DFT results

- PmGaTeO6 [P-31c]: HSE06 hybrid DFT (remark: 4f levels left out) calculated direct band gap 5.32 eV, calculated E$_g$ (with SOC) 5.27 eV, calculated minimum direct band gap with spin-orbit coupling 5.31 eV
- Rb4K3O2I3 [Immm]: HSE06 hybrid DFT calculated direct band gap 2.07 eV, calculated E$_g$ (with SOC) 2.07 eV, calculated minimum direct band gap with spin-orbit coupling 2.07 eV